Within r2SCAN, As1 Sb2 Sn1 (Pmm2) is found to have an avg. distance from As to its 6 NNs of 3.059 Å.
Within HSE06+D3(BJ), Ga1 S1 Sb1 Se2 (P3m1) is found to have a calculated lowest direct bandgap of 0.691 eV.
Within PBEsol, Al1 K1 S2 (I$\bar{4}$2d) is found to have a modulus of rigidity (Hill average) of 11.37 GPa, an aggregate Young's modulus Y (VRH) of 30.59 GPa, a c$_{11}$ of 82.55 GPa, a c$_{12}$ of 27.61 GPa and a c$_{13}$ of 24.41 GPa.
Within r2SCAN, Ga2 Mg6 Sr1 (P4/mmm) is found to have a volume of 23.5 Å^3/atom.
Within r²SCAN+D3(BJ), ZnS (P63mc) (at 5 GPa) is found to have an average ε$_{∞}$ of 5.445, a directionally averaged long-wavelength refractive index of 2.333 and an extraordinary minus ordinary refractive index of 0.003. As measured, ZnS (phase not stated) at ambient pressure has an electronic permittivity of 5.13 and a refractive index of 2.356 (298 K). As measured, ZnS (wurtzite, P63mc) at ambient pressure has a size of the birefringence of 0.02.
BaSi2 (P4332) (-2.4% biaxial strain in the (001) plane) was studied in PET-OMat-S (machine-learned potential), where its lowest zone-center optical phonon frequency (negative if imaginary) equals 62.45 cm^-1.
Within optB86b-vdW, S4 Se6 Sn4 Ti1 (P3m1) (at 1 GPa) is found to have a calculated bandgap of 0.25 eV.
Cd1 I1 Na1 Te1 (R3m) was studied in PBEsol, where its lowest zone-center optical phonon frequency (negative if imaginary) equals 19.18 cm^-1, its average ε$_{∞}$ equals 6.690 and its directionally averaged long-wavelength refractive index equals 2.587.
C2 Nb1 Ti1 (Pmmn) was studied in HSE06, where its bulk modulus B equals 306 GPa.
MgHgBeS3 (Imm2) was studied in PET-OMAD-S (machine-learned potential), where its lowest zone-center optical phonon frequency (negative if imaginary) equals 38.37 cm^-1.
CoPt4 (I4/m) was studied in r2SCAN, where its volume equals 14.7 Å^3/atom.
HgZn3Se2Te2 (R3m) (+1% uniaxial strain along [1-100]) was studied in Stillinger-Weber (force field), where its volume equals 26.7 Å^3/atom.